Simulation summary

r²SCAN run on Si_Al at the Σ5 (310)[001] STGB of CsCl-type IrAl, one solute atom per 0.85 nm² (remark: not checked against measurements) finished: energy of the solute at its most stable segregation site minus that on a substitutional site in bulk IrAl = -0.80 eV